We ran DFT (r2SCAN) on Ce$_2$CrN$_3$ (Immm, no. 71) and found that its bulk elastic modulus is 180 GPa.